Calculated properties

According to HSE06+D3(BJ), a Se vacancy near the interface of h-BN on monolayer WSe2 (1.6 Å from interface 2 on the monolayer WSe₂ side, 3-fold W-coordinated site) (remark: one site in one model; this method missed its lab check) has an isotropic W-183 hyperfine coupling of the atom with the most spin (charge state -1) of -16.1 MHz.

According to PBE0-D3(BJ)//ωB97X-D3(BJ), gas-phase SnCl₃⁺ production via e⁻ + SnCl₃(NSi₂H₆) → SnCl₃⁺ + NSi₂H₆ + 2e⁻ (remark: not checked against measurements) has a thermochemical threshold energy at 0 K of 11.86 eV.

According to LDA, Co-substituted m-phase Hf₀.₅Zr₀.₅O₂ (P21/c) with a Co cation fraction of 9.38% and a compensating O-vacancy fraction of 4.69% (unstressed, disorder represented by a single Zr₁₅Hf₁₄Co₃O₆₁ quasirandom cell) (remark: not checked against measurements; the gap is narrow, which makes responses unsure) has a mean optical permittivity of 5.34.

According to rev-vdW-DF2 on r2SCAN+rVV10 geometries, a single Sn atom adsorbed on a free-standing 1H-MoS₂ monolayer containing one substitutional Nb at one Mo site (remark: the same calculation in r2SCAN+rVV10 missed its lab check) has a binding energy (at its deepest site, against the free atom, positive if bound) of 2.67 eV, an energy relative to the free atom (at the transition state for passing through) of 4.08 eV, an energy relative to an adatom on the pristine sheet (at its deepest site) of -1.46 eV and an energy relative to an adatom on the pristine sheet (at the transition state for passing through) of 5.29 eV.

At the RPBE//rev-vdW-DF2 level, CHCCCH adsorbed on Si-terminated IrSi(011) (axes b < a < c) (remark: the same calculation in rev-vdW-DF2 missed its lab check on binding energies) shows a harmonic free energy of adsorption at 10 Pa (200 °C) of -0.59 eV, a harmonic free energy of adsorption at 10 Pa (300 °C) of -0.29 eV and a harmonic free energy of adsorption at 10 Pa (400 °C) of 0.00 eV.

According to ωB97M-V//ωB97X-D3(BJ), the gas-phase ion-pair formation e⁻ + W(NtBu)2(NMe2)2 → W(NtBu)(NMe2)2⁺ + NtBu⁻ + e⁻ (remark: not checked against measurements) has a thermochemical threshold energy at 0 K of 10.76 eV.

According to r2SCAN with half a core hole, an O atom (neighbours In at 2.04 Å (which has 5 O), In at 2.24 Å (5 O), In at 2.26 Å (6 O), In at 2.29 Å (7 O); 2.7 Å from the defect) at an O vacancy (charge 0; the missing O was bonded to 4 In; nearest metals In at 1.6 Å, In at 1.8 Å, In at 2.4 Å, In at 2.5 Å and In at 3.7 Å) in amorphous In2O3 (1 eV broadening, energy scale calibrated to ZnO's measured peak) (remark: such values missed their lab check; a learned potential made the glass) has an onset of the O K-edge absorption (where the cross-section reaches 0.25 Mb) of 530.93 eV, a centroid of the O K-edge absorption (over 528 to 548 eV) of 538.40 eV, a peak energy of the O K-edge absorption (1st of 4 peaks) of 533.4 eV, a peak energy of the O K-edge absorption (2nd of 4 peaks) of 537.8 eV, a peak energy of the O K-edge absorption (3rd of 4 peaks) of 540.0 eV and a peak energy of the O K-edge absorption (4th of 4 peaks) of 545.0 eV.

At the PBE0-D3(BJ)//ωB97X-D3(BJ) level, the gas-phase dissociation InMe(NHtBu) → In(NHtBu) + CH3 (remark: not checked against measurements) shows a bond dissociation energy at 0 K of 0.80 eV.

At the r2SCAN+rVV10 level, a freestanding (1̄01)-oriented monoclinic HfO₂ (P21/c) thin film with a thickness of 8 cation layers (-1.5% equibiaxial strain, adsorbate-free) (remark: not checked against measurements) shows a mean bond length of O bound to 2 cations (at the surface) of 2.02 Å, a mean Bader charge of O bound to 2 cations (at the surface) of -1.26 e, a mean bond length of O bound to 3 cations (at the surface) of 2.09 Å and a mean Bader charge of O bound to 3 cations (at the surface) of -1.30 e.

According to GGA-PBEsol, θ-CuGa₂ (after r2SCAN structural relaxation) has a product ρλ of resistivity and mean free path (constant mean free path, along a) of 8.80 ×10⁻¹⁶ Ω m², a product ρλ of resistivity and mean free path (constant mean free path, along c) of 11.9 ×10⁻¹⁶ Ω m² and a product ρλ of resistivity and mean free path (constant mean free path, from the conductivity's mean over directions) of 9.64 ×10⁻¹⁶ Ω m².

According to r2SCAN+rVV10, the etch step *TaOF2 + *F → TaOF3(g) (the Ta is an adatom, and takes F from the terrace) on Ta(110) with a terrace F coverage of 0.8 nm⁻² (surface area of 1.23 nm² per cell) (remark: its electronic state is in doubt) has a Bader charge of the reacting F atom at the transition state of -0.77 e.

At the r2SCAN+rVV10 level, Sc_W in free-standing monolayer 2H-WSe₂ (remark: such values missed their lab check) shows a transition level above valence band (+1/0) of -0.18 eV, a transition level below conduction band (+1/0) of 1.88 eV, a transition level relative to the vacuum level (+1/0) of -5.52 eV, a transition level above valence band (0/-1) of 0.76 eV, a transition level below conduction band (0/-1) of 0.95 eV and a transition level relative to the vacuum level (0/-1) of -4.59 eV.

At the LDA level, wurtzite AlN with La on 8.33% of the cation sites (stress-free, one quasi-random Al44La4N48 cell, single domain) (remark: not checked against measurements) shows a piezoelectric constant e33 of 1.68 C/m², a piezoelectric constant e31 of -0.66 C/m², a piezoelectric constant e15 of -0.50 C/m² and a piezoelectric constant e31,f of a clamped film of -1.24 C/m².

At the r2SCAN ΔSCF level, the complex formed by a N-on-C substitution and a H interstitial in 4H-SiC (4H polytype, charge 0, on the C site with 4 Si at 1.89 Å, atom: N with 4 Si at 1.84 to 1.93 Å, part of the defect) (remark: such values missed their lab check) shows a core-level N 1s binding-energy shift (relative to N on C's site at charge +1) of -0.82 eV, an initial-state part of the N 1s shift (relative to N on C's site at charge +1) of -0.84 eV and a final-state (screening) part of the N 1s shift (relative to N on C's site at charge +1) of 0.02 eV.

At the r2SCAN+rVV10 level, the reaction MoCp2H2 → MoH(C5H5)2* + H* (MoCp2H2 = bis(cyclopentadienyl)dihydridomolybdenum) on OH-terminated a-MoO₃ (4.1 OH/nm²) as a model for molybdenum native oxide (A = 1.46 nm² per cell) (remark: not checked against measurements; one patch of a glass that a learned potential made) shows a reaction energy (from the separated reactants to the adsorbed products) of -0.86 eV.

According to transition-state theory on r2SCAN+rVV10, HfCl4 adsorbed on a full inhibitor layer of HCOOH (bound by HCOOH → CHO2* + ½ H2; 7.4 per nm²), less one molecule per cell, on clean tungsten (110) surface (1.48 nm² surface unit cell, gas-phase pressure of 10 Pa) (remark: not checked against measurements; with estimated vibrations) has a log10 of the equilibrium fractional coverage by the intact molecule, ignoring reactions (250 °C) of 0.0.

At the ωB97M-V/SMD//B3LYP-D4 with 12 explicit outer waters level, [ZrCl₂(OH)₃(H₂O)]- in aqueous media (octahedral coordination, spin singlet) shows a total intrinsic atomic orbital charge on the outer waters of -0.21 e.

According to rev-vdW-DF2, NEt3 adsorbed on bare TiN(100) (adsorbed as the whole molecule, 0.86 per square nanometre) (remark: the same calculation in r2SCAN+rVV10 missed its lab check) has an adsorption energy (negative if bound) of -0.94 eV.

According to HSE06 on r2SCAN geometries, an In atom (bonded to 6 O at 2.04 to 2.43 Å) in melt-quenched amorphous InGaZnO₄ (quench rate 3 K/ps) (quenched structure 5, no defects) (remark: such values missed their lab check, which had only other elements; a learned potential made the glass) has a quadrupole coupling C_Q of ¹¹⁵In of -303 MHz.

According to r2SCAN-D4//PBE0-D3(BJ), the gas-phase reaction SeMe(CF3) → SeMe + CF3 has a bond dissociation enthalpy at 298 K of 254.7 kJ/mol.

According to r²SCAN, a self-supporting film (orientation (0001), thickness 1.11 nm) of MoP (No. 187) (conduction along [112̄0] at 300 K, 7 layers of atoms, each face ending in molybdenum) (remark: not checked against measurements) has a ballistic conductance per width of 8.11 G₀/nm, a ballistic conductance per cross-sectional area of 0.565 ×10¹⁵ S/m², a ratio to the bulk's ballistic conductance per area of 0.942 and a ratio to the bulk's conductivity (at the same constant relaxation time) of 0.475.

At the harmonic transition-state theory on RPBE//rev-vdW-DF2 level, the reaction acac* + CH3CH2OH* → Hacac* + CH3CH2O* on Co(0001) (Hacac: acetylacetone (enol), acac: acetylacetonate) shows a log10 of the forward rate constant in s⁻¹ (200 °C, per site at unit coverages) of 7.8, a log10 of the forward rate constant in s⁻¹ (300 °C, per site at unit coverages) of 8.5, a log10 of the forward rate constant in s⁻¹ (400 °C, per site at unit coverages) of 9.0 and a log10 of the backward rate constant in s⁻¹ (300 °C, per site at unit coverages) of 9.5.

At the HSE06 (partly with r2SCAN force constants) + T-matrix and Boltzmann transport level, a vanadium-on-Ga substitution in zinc-blende GaAs (neutral defect with 2 unpaired electrons, concentration 1 × 10²⁰ cm⁻³) (remark: the same calculation in r2SCAN missed its lab check; leaves out scattering by the defect's spin or reorientation; from a small supercell, whose images affect the defect strongly) shows a lattice thermal conductivity at 300 K (free paths limited by boundaries to 20 nm) of 6.78 W/(m K), a lattice thermal conductivity at 300 K (free paths limited by boundaries to 100 nm) of 14.5 W/(m K) and a lattice thermal conductivity at 300 K (free paths limited by boundaries to 1000 nm) of 26.0 W/(m K).

According to HSE, an O vacancy near the interface of amorphous Al2O3 on amorphous InGaZn4O7 (0.2 Å into the amorphous InGaZn4O7 from interface 2, total charge 0, reaction: the O vacancy + H2 → 2 H on its cations) (remark: one path at one site in one model; an end point may not be fully relaxed; the path dips below its end; not checked against measurements) has an energy of the final state relative to the neutral site alone and H2 in the gas of 0.37 eV.